First-principles data

RPBE gives a single Al adatom at a close-packed step of fcc Co(100) a closest Co contact distance at the base of the step of 2.47 Å, an adatom Bader charge at the step's foot of 0.97 e and a magnitude of the Hirshfeld-partitioned spin moment at the step foot of 0.11 μB.